DFT results

## As1 Ba2 Ga1 Pt6 [#166]
PBEsol results
min. optical phonon freq. at Γ (imag. as negative): 40.76 1/cm

## Ag1 Cu1 Sc1 Y1 [#216]
PBEsol results
min. optical phonon freq. at Γ (imag. as negative): 67.84 1/cm

## Ag5Cu3 [C2/m]
MEAM (force field) results
min. optical phonon freq. at Γ (imag. as negative): 61.70 1/cm

## Ag1 Y4 Zn1 [#123]
PBEsol results
min. optical phonon freq. at Γ (imag. as negative): 62.36 1/cm

## Al4 As1 In1 P4 [#160]
PET-OMAD-S+D3(BJ) (machine-learned potential) results
min. optical phonon freq. at Γ (imag. as negative): 44.14 1/cm

## Nb2PtGa3 [P63/mmc]
PET-MAD-S 1.6 (machine-learned potential) results
min. optical phonon freq. at Γ (imag. as negative): 53.55 1/cm

## Au1 Mn1 O3 [#11]
PET-OMat-S (machine-learned potential) results
remark: not the ground state
min. optical phonon freq. at Γ (imag. as negative): 105.9 1/cm

## Au2 Ni1 [#139]
PBEsol results
min. optical phonon freq. at Γ (imag. as negative): 86.28 1/cm

## B1 In1 P2 [#160]
PBEsol results
min. optical phonon freq. at Γ (imag. as negative): 35.93 1/cm

## Pt2Pd8Bi [C2/m]
PET-OMAD-S (machine-learned potential) results
min. optical phonon freq. at Γ (imag. as negative): 80.88 1/cm

## Ag1 As2 Rb5 [#166]
PBEsol results
min. optical phonon freq. at Γ (imag. as negative): 36.19 1/cm

## Fe3 Ru1 Ti4 [#123]
PBEsol results
min. optical phonon freq. at Γ (imag. as negative): 86.10 1/cm

## CaRu4Ge6 [I-42m]
PBEsol results
min. optical phonon freq. at Γ (imag. as negative): 83.09 1/cm

## Co2ZnGe [P4/mmm]
PBEsol results
min. optical phonon freq. at Γ (imag. as negative): 158.6 1/cm

## Cr1 Nb1 P1 [#189]
PBEsol results
min. optical phonon freq. at Γ (imag. as negative): 126.1 1/cm

## Sr2PtNiO6 [R-3]
PBEsol results
min. optical phonon freq. at Γ (imag. as negative): 92.57 1/cm

## Co1 Pt2 Zr1 [#139]
PBEsol results
min. optical phonon freq. at Γ (imag. as negative): 107.0 1/cm

## ordered Hf2Ge0.5Si0.5 [#124]
PET-OMat-S (machine-learned potential) results
min. optical phonon freq. at Γ (imag. as negative): 94.54 1/cm

## Co2 Cu1 Pt2 [#44]
SevenNet-0 (machine-learned potential) results
min. optical phonon freq. at Γ (imag. as negative): 45.87 1/cm

## CuNb2Se6 [C2/m]
rVV10 results
min. optical phonon freq. at Γ (imag. as negative): 56.53 1/cm

## Fe1 N1 Zr3 [#63]
PET-OMat-S (machine-learned potential) results
min. optical phonon freq. at Γ (imag. as negative): 97.51 1/cm

## Au2 Ga1 Mn1 [#225]
PBEsol results
min. optical phonon freq. at Γ (imag. as negative): 84.16 1/cm

## Al1 Na1 Se2 [#12]
PBEsol results
min. optical phonon freq. at Γ (imag. as negative): 33.95 1/cm

## Cu2 Pd1 Pt8 [#12]
PET-OMAD-S (machine-learned potential) results
min. optical phonon freq. at Γ (imag. as negative): 76.57 1/cm